First-principles data

ruthenium monoaluminide (space group Pm-3m), in hydrostatic tension by DFT (r2SCAN) (remark: run without spin, though a magnetic state lies lower at the highest stress) => Ru-Al bond length (most elongated bond) at an average linear strain of 10% 2.840 angstrom